MgZnGa₂Al₂O₈ (Imm2)
functional: GW (G0W0@PBE)
calculated widest gap near the Fermi level: 5.660 eV
calculated gap between filled and empty levels: 5.660 eV

MgCd5Te6 (P-4m2)
functional: optB88-vdW
calculated widest gap near the Fermi level: 0.775 eV
calculated gap between filled and empty levels: 0.775 eV

H₂InAsO₅ (P-1), Cd_{In}, site fraction 1/4
functional: HSE06 hybrid DFT
remark: doubtful
calculated widest gap near the Fermi level: 2.315 eV

InGa₃As₂Sb₂ (C2)
functional: B3LYP
calculated widest gap near the Fermi level: 0.814 eV
calculated gap between filled and empty levels: 0.814 eV